First-principles data

## MnReIr10 (space group C2/m)
MACE-MPA-0 (machine-learned potential) results
G_Hill: 214.5 GPa
polycrystalline Young's modulus (Hill): 537.5 GPa
max. Γ phonon freq. (computed cell): 190.8 1/cm
mixing energy relative to MnIr5 and ReIr5 in the Cmmm structure: -7.815 meV/atom
Hill-averaged Poisson ratio: 0.253
longitudinal wave speed c_L in a polycrystal: 5.576 km s⁻¹

## TaW2MoCo2 (space group Fmm2)
SevenNet-l3i5 (machine-learned potential) results
G_Hill: 67.30 GPa
polycrystalline Young's modulus (Hill): 186.1 GPa
Hill-averaged Poisson ratio: 0.383
longitudinal wave speed c_L in a polycrystal: 4.930 km s⁻¹
transverse acoustic velocity v_T in polycrystalline form: 2.150 km s⁻¹
θ_D from the mean sound velocity: 296.5 K

## LiTaRuSi (space group F-43m)
PET-MAD-S 1.6+D3(BJ) (machine-learned potential) results
G_Hill: 88.95 GPa
polycrystalline Young's modulus (Hill): 231.4 GPa
C11: 256.3 GPa
C12: 162.3 GPa
C44: 136.1 GPa
Hill-averaged Poisson ratio: 0.301

## ordered Hg0.5Mg0.5S (space group P3m1)
PET-OMAD-S (machine-learned potential) results
G_Hill: 14.79 GPa
polycrystalline Young's modulus (Hill): 40.84 GPa
C11: 79.10 GPa
C12: 51.67 GPa
C13: 41.03 GPa
C33: 86.77 GPa

## Na3AgAu2F6 (space group C2/m)
PET-MAD-S 1.6 (machine-learned potential) results
G_Hill: 8.27 GPa
polycrystalline Young's modulus (Hill): 23.30 GPa
max. Γ phonon freq. (computed cell): 509.6 1/cm
Hill-averaged Poisson ratio: 0.408
longitudinal wave speed c_L in a polycrystal: 2.909 km s⁻¹
transverse acoustic velocity v_T in polycrystalline form: 1.146 km s⁻¹

## AgAlSiSe4 (space group I-4)
PET-OMAD-S (machine-learned potential) results
G_Hill: 20.06 GPa
polycrystalline Young's modulus (Hill): 50.94 GPa
C11: 52.37 GPa
C12: 23.81 GPa
C13: 30.99 GPa
C33: 58.11 GPa

## In2Al4N3Sb3 (space group P3m1)
MACE-MPA-0 (machine-learned potential) results
remark: doubtful: it relaxed to a cell whose proportions differ from the given one's by over 8%
G_Hill: 15.48 GPa
polycrystalline Young's modulus (Hill): 42.67 GPa
C11: 63.94 GPa
C12: 42.54 GPa
C13: 58.02 GPa
C33: 129.6 GPa

## SrGaBS4 (space group P4/nbm)
PBEsol results
G_Hill: 21.62 GPa
polycrystalline Young's modulus (Hill): 55.21 GPa
C11: 62.84 GPa
C12: 25.72 GPa
C13: 19.55 GPa

## La2ScAg (space group P4mm)
PET-OMat-S (machine-learned potential) results
G_Hill: 18.94 GPa
polycrystalline Young's modulus (Hill): 47.86 GPa
C11: 58.81 GPa
C12: 23.15 GPa
C13: 26.95 GPa
C33: 37.89 GPa

## YTaN2O (space group Pmc2_1)
PET-OMat-S (machine-learned potential) results
G_Hill: 87.93 GPa
polycrystalline Young's modulus (Hill): 221.0 GPa
Hill-averaged Poisson ratio: 0.257
longitudinal wave speed c_L in a polycrystal: 5.750 km s⁻¹
transverse acoustic velocity v_T in polycrystalline form: 3.290 km s⁻¹
θ_D from the mean sound velocity: 464.9 K

## Nb2TaMo (space group Pmmm)
PET-OMAD-S (machine-learned potential) results
G_Hill: 33.18 GPa
polycrystalline Young's modulus (Hill): 93.69 GPa
Hill-averaged Poisson ratio: 0.412
longitudinal wave speed c_L in a polycrystal: 4.413 km s⁻¹
transverse acoustic velocity v_T in polycrystalline form: 1.709 km s⁻¹
θ_D from the mean sound velocity: 224.8 K

## ordered AlP0.25As0.75 (space group Pmm2)
GFN1-xTB (tight binding) results
G_Hill: 30.53 GPa
polycrystalline Young's modulus (Hill): 79.71 GPa
Hill-averaged Poisson ratio: 0.305
empirical Vickers hardness estimate: 4.610 GPa
longitudinal wave speed c_L in a polycrystal: 5.578 km s⁻¹
transverse acoustic velocity v_T in polycrystalline form: 2.952 km s⁻¹